Computed values

DFT (PBEsol) run on Pca21-phase Hf0.5Zr0.5O2 with germanium on 6.25% of its cation sites and charge-uncompensated vacancies on 1.56% of its O sites, fully relaxed, one Hf15Zr15Ge2O63 SQS, uniform switching through the tetragonal P4_2/nmc structure (remark: not checked against measurements; the tetragonal structure is distorted) finished: polarization switching barrier = 39.2 meV per formula unit, E_reversed − E_initial (dopants fixed in place) = 22.8 meV per formula unit, ½ΔP on switching, c-axis component = 45.3 μC cm⁻²
PBEsol ΔSCF on r2SCAN+rVV10 geometries run on bare (111)-oriented iridium surface, surface Ir atom (bonded to H and 9 Ir, and to Si of the adsorbate; 0.2 Å above the adsorbate-free surface's top heavy atom) beside reacted SiH(NMe2)3 (split into C6H18N3Si (on Ir) and H (on Ir)), adsorbate coverage of 0.98 per nm² (remark: its lab check passed, but had no case like this; other products may be lower) finished: Ir 4f7/2 binding energy (referenced to the Fermi level, calibrated to one measured line) = 60.52 eV, binding energy offset of the iridium 4f7/2 photoemission peak from the substrate's own peak = -0.29 eV
PBE0-D3(BJ)//ωB97X-D3(BJ) run on the gas-phase dissociation MnCl(CO)5 → MnCl(CO)4 + CO (remark: not checked against measurements) finished: bond dissociation energy (BDE) at 0 K = 1.21 eV
HSE06 on r2SCAN+rVV10 geometries run on paired La_Zr and V_O at the 180° DW on (010) in o-ZrO2 (Pca2_1), X_2^- mode changes sign across the DW, polar layers unshifted (locally Pbca), q = +1, pair at (0, 0, 0) and (0.25, -0.25, -0.25) in the nonpolar reference cell, O_3c site, 1 pair/54 Å² of DW, DW motion by O shifts across the cation plane (remark: not checked against measurements) finished: pristine-wall migration barrier for the same area of wall = 0.768 eV
r2SCAN with a full core hole run on amorphous indium-gallium oxide (3:1 In:Ga), O atom (neighbours Ga at 1.82 Å (which has 4 O), Ga at 1.91 Å (5 O), In at 2.15 Å (6 O)), quenched, defect-free, sample ID 4, 1 eV broadening applied, energy calibrant: measured ZnO peak (remark: such values missed their lab check; a learned potential made the glass) finished: E_onset (O K-edge, σ = 0.25 Mb) = 532.43 eV, center of mass of the O K-edge XAS spectrum between 528 and 548 eV = 538.74 eV, O K-edge XANES peak energy (peak 1 of 2) = 534.4 eV, O K-edge XAS peak position (peak 2 of 2) = 537.7 eV
r2SCAN+rVV10 run on adsorbate-free hexagonal La2O3(0001), surface O atom (bonded to 3 La, and to Si of the adsorbate; 0.5 Å above the adsorbate-free surface's top heavy atom) beside the adsorbed product of the step SiMe3(NMe2) → SiMe3* + NMe2*, adsorbate coverage of 0.83 per nm² (remark: the product may have lower forms) finished: d_min(O–La) = 2.61 Å, O-La bond length (max) = 2.65 Å, oxygen–silicon bond distance to the adsorbate = 1.65 Å
RPBE//rev-vdW-DF2 run on the reaction Ru(Me-amd)* + O* → Ru* + CH3NC(CH3)(O)NCH3* on Ru(0001), Me-amd: N,N'-dimethylacetamidinate (remark: the saddle is only one stage's, and another may be higher; DFT didn't follow the whole path) finished: E_a relative to separately adsorbed reactants = 2.44 eV
RPBE//r2SCAN+rVV10 run on bulk ScF3 crystal (Pm-3m), etch reaction ScF3(s) + 2 HCOOH(g) → ScF(HCOO)2(g) + 2 HF(g) (remark: only r2SCAN+rVV10 has a lab check's verdict) finished: net reaction energy per atom removed = 2.39 eV
optB88-vdW//rev-vdW-DF2 run on CH2CC* on Al-terminated θ-CuAl2(001) (remark: the same calculation in rev-vdW-DF2 missed its lab check; the surface itself rearranges) finished: energy of formation from CH4(g) and H2(g) = 3.56 eV
HSE06-D3(BJ)//r2SCAN+rVV10 run on pristine NiO(100) surface, reaction Ni* + CH3OH(g) → Ni(OCH3)* + H* (on O) at a top Ni atom (originally bonded to 5 O), 1.38 nm² surface cell (remark: not checked against measurements) finished: reaction energy for uptake of the ligand = 0.48 eV
RPBE//rev-vdW-DF2 run on SiBrCl adsorbed on Si-terminated ZrSi2(021) (axes c < a < b) (remark: the same calculation in rev-vdW-DF2 missed its lab check; some starts fell apart, so it may be short-lived) finished: formation energy w.r.t. HCl(g) + SiH4(g) + HBr(g) + H2(g) = -1.78 eV
ωB97M-V/C-PCM//B3LYP-D4 run on aqueous cleavage of the Si-O bond of SiF2-O in the ring SiF2O(SiH2O)4 (a cluster model of SiO2) by F⁻, with 3 extra explicit water molecules and 1 M etchant, via an associative route other than the lowest route identified (remark: this method missed its lab check) finished: activation free energy at 25 °C (largest rise from the reactants or any earlier minimum) = 52.7 kJ mol⁻¹
HSE06 ΔSCF on r2SCAN geometries run on amorphous InGaZnO4, Ga atom (neighbours O at 1.84, 1.88, 2.01 and 2.02 Å; H at 1.67 Å; nearest metal Zn at 3.11 Å; 1.67 Å from the defect) at an O vacancy holding one H (charge -1; as H on metal; the missing O was bonded to 1 In, 1 Ga and 2 Zn; nearest metals Ga at 1.7 Å, Zn at 2.0 Å, Zn at 2.4 Å, In at 3.1 Å and Ga at 3.2 Å) (remark: not checked against measurements; a learned potential made the glass; it may ionize in a larger cell; metals trap two of the electrons, and in HSE06 such forms are almost never as stable as charge +1; without the cell's charged background, about 0.2 eV higher per unit of positive charge) finished: E_B(Ga 2p) − ⟨E_B(Ga 2p, defect-free film)⟩ = -0.52 eV
DFT (PBEsol) run on NiSi (Pnma), Co on Si's site (remark: not checked against measurements) finished: formation energy relative to the most stable Co site in the extreme Ni-rich limit, where a native defect has zero formation energy = 0.90 eV, formation energy relative to the most stable Co site in the extreme Si-rich limit, where a native defect has zero formation energy = 5.03 eV, formation energy above that of the most favorable Co site, for chemical potentials at the middle of their allowed range = 2.97 eV
r2SCAN+rVV10//rev-vdW-DF2 run on reaction Rh(acac)3(g) + 57/2 O3(g) → Rh(s) + 9 CO2(g) + 6 CO(g) + 57/2 O2(g) + 21/2 H2O(g), acac: acetylacetonate (remark: this method missed its lab check, putting depositions too far uphill) finished: reaction energy (electronic) = -101.53 eV, free energy change of the reaction at 200 °C, 1 bar of each gas = -119.09 eV, free energy change of the reaction at 300 °C, 1 bar of each gas = -122.72 eV, free energy change of the reaction at 400 °C, 1 bar of each gas = -126.28 eV
r2SCAN+rVV10//rev-vdW-DF2 run on H-elimination step cyclo[CH2CH2CH2CH2CH]* → cyclo[CH2CH2CH2CHCH]* + H* on an Mo(111) slab (remark: the same calculation in rev-vdW-DF2 missed its lab check) finished: E_a from the adsorbed reactant = 0.30 eV
hybrid DFT (HSE06) run on 3C-SiC, Zn-on-Si substitution (remark: a charge may not be stable) finished: (+/0) level relative to the valence band maximum = 0.27 eV, (+/0) level's depth below the conduction band minimum = 1.95 eV, (0/-) level relative to the valence band maximum = 0.79 eV, (0/-) level's depth below the conduction band minimum = 1.44 eV, (-/2-) level relative to the valence band maximum = 1.34 eV, (-/2-) level's depth below the conduction band minimum = 0.89 eV
LAK on r2SCAN geometries run on amorphous In-Ga-Zn oxide (In:Ga:Zn = 3:1:2), O atom (bonded to 2 In and 1 Ga; to 2 In, 1 Ga and 1 Zn without the defect; 2.55 Å from the defect) at an O vacancy holding two H (charge 0; as two H on metals; the missing O was bonded to 2 In, 1 Ga and 1 Zn; nearest metals In at 2.1 Å, In at 2.1 Å, Ga at 2.3 Å, Zn at 2.8 Å and Ga at 3.3 Å) (remark: such values missed their lab check; a learned potential made the glass; includes a lasting rearrangement of the glass) finished: ¹⁷O quadrupolar coupling constant C_Q = -2.59 MHz
scalar-relativistic r2SCAN run on F–In pair (neutral atoms, isolated), energetically most favorable electronic state identified finished: energy difference ΔE between the second-lowest and lowest electronic configurations found at a separation of 0.45 Å = 0.92 eV, energy difference ΔE between the second-lowest and lowest electronic configurations found at a separation of 1 Å = 0.55 eV, energy difference ΔE between the second-lowest and lowest electronic configurations found at a separation of 1.1 Å = 0.51 eV
r2SCAN on r2SCAN+rVV10 geometries run on amorphous C96H54 (a-C:H, [H] = 36 at.%), one N2 molecule, at the bottleneck of a single glass model, 25-ring of C atoms, centered 1.52 Å from the nearest atom of the undeformed glass, closest gas–glass pair N–H at 2.10 Å (remark: not checked against measurements; the glass is a bond-switching model; for the intact gas, which may also react with the glass) finished: overall permeation barrier along the optimal minimum-energy path (MEP) through the glass, referenced to the isolated gas species = 2.13 eV, diffusion activation energy E_D (maximum along the most favourable pathway through the glass, measured from the most stable site) = 1.56 eV
transition-state theory on HSE06-D3(BJ)//r2SCAN+rVV10 run on a-Al2O3 (7.2 OH/nm²), reaction O-H* + WCl5 → O-WCl4* + HCl at a full inhibitor layer of (dimethylamino)trimethylsilane (bound by SiMe3(NMe2) + H* → SiC3H9* + C2H7N; 2.7 per nm²), 1.11 nm² surface unit cell, gas-phase pressure of 10 Pa (remark: not checked against measurements; from a constrained structure, not a true saddle; one patch of a glass that a learned potential made; the slab has a lower form; with estimated vibrations) finished: log10 of net reaction events per site per second at 250 °C, disregarding competing reactions = -6.5, log10 of net reaction events per site per second at 400 °C, disregarding competing reactions = -5.2, log10 of net reaction events per site per second at 550 °C, disregarding competing reactions = -4.3
transition-state theory on optB88-vdW//r2SCAN+rVV10 (no better than guessing on published processes) run on bare Mo(110) vs. a-SiO2 (4.1 OH/nm²), initial uptake of Mo(CO)6 after the inhibitor benzenethiol (100 Pa; a full layer wherever it stays), precursor partial pressure 10 Pa (remark: r2SCAN+rVV10 missed its lab check on sticking probabilities; first steps on ideal surfaces, not a film's selectivity; one patch of a glass that a learned potential made; the slab has a lower form; this approach missed its lab check on selectivity; uptake on Mo(110) may be too high) finished: log10 of the uptake rate ratio of Mo(110) to SiO2 at 150 °C = -0.6, log10 of the uptake rate ratio of Mo(110) to SiO2 at 250 °C = -1.1, log10 of the uptake rate ratio of Mo(110) to SiO2 at 350 °C = -1.4
transition-state theory on rev-vdW-DF2//r2SCAN+rVV10 run on otherwise H-terminated Si(001)-(2×1), reaction CH3* + H* → CH4(g) (recombinative desorption) at facing atoms of two dimer rows (Ge-CH3 and Ge-H), 2.36 nm² surface cell (remark: r2SCAN+rVV10 missed its lab check on barriers; a state with two lone dangling bonds may have a lower, spin-polarized form) finished: log10 of the rate constant in s⁻¹ from the start of the path at 400 °C = -1.8, log10 of the rate constant in s⁻¹ from the start of the path at 600 °C = 1.6, log10 of the rate constant in s⁻¹ from the start of the path at 800 °C = 3.8, log10 of the rate constant in s⁻¹ from the start of the path at 1000 °C = 5.3
RPBE run on supported Ru_5 cluster on bare WC(0001), W-terminated, adsorbed without reacting with the surface (remark: the same calculation in r2SCAN+rVV10 missed its lab check) finished: energy of the heaped or upright form less the flat-lying form = 2.57 eV